Computed values

When Sc5Al2N7 in R-3m, rhombohedral is calculated with DFT-PBE (remark: doubtful: the gap is so narrow that the bands may be crossed or inverted), the calculated energy gap is 0.14 eV. When SnSi4C5 in P3m1, trigonal (+1.12% [1-100]/[11-20] shear strain) is calculated with HSE06@PBE, the calculated energy gap is 1.64 eV. We ran DFT-PBEsol on wurtzite SiGe in P63mc, hexagonal (under biaxial strain of +3% in the (0001) plane) and found that its calculated energy gap is 0.00 eV. Measurements on Si0.5Ge0.5 (alloy, amorphous) find an optical gap of 1.45 eV (film, hydrogenated a-Si,Ge:H, about 50 at.% Ge, glow discharge, Tauc plot). We ran PBE+D3(BJ) on Bi5SbSe4Te5 in P3m1 and found that its calculated energy gap is 0.30 eV. We ran DFT-PBE on Sc2BN3 in P-3m1, trigonal (remark: doubtful: the gap is so narrow that the bands may be crossed or inverted) and found that its calculated energy gap is 0.11 eV. We ran HSEsol on Pb2TiSnO6 in Fm-3m, cubic (under uniaxial strain of +2% in the [110] direction) (remark: doubtful: the step to a band edge, which was taken from another method's bands, may not hold here) and found that its calculated energy gap is 4.03 eV. When NdO in Fm-3m is calculated with DFT-HSE06, the calculated energy gap is 0.00 eV. As measured, it has a band gap of 0 eV (NaCl type, metallic, no gap). We ran DFT-HSE06 on a freestanding sheet of HfSSe (lattice fixed to that of PtSSe) and found that its calculated energy gap is 1.26 eV. We ran HSE06@PBE on α-tin(II) selenide (remark: doubtful) and found that its calculated energy gap is 1.11 eV. Experiment gives SnSe (Pnma) a band gap of 0.9 eV (Pnma, indirect). We ran HSE06@PBE on Zr2S3Se in P3m1 and found that its calculated energy gap is 1.32 eV. We ran DFT-PBEsol on a sheet of BiGaSe2Te and found that its calculated energy gap is 0.32 eV. We ran GW (G0W0 from LDA) on rutile hafnium dioxide (under uniaxial strain of +1% in the [110] direction) and found that its calculated energy gap is 5.84 eV. Experimentally, unstrained HfO2 (amorphous) has a band gap of 5.7 eV (electron energy loss spectroscopy).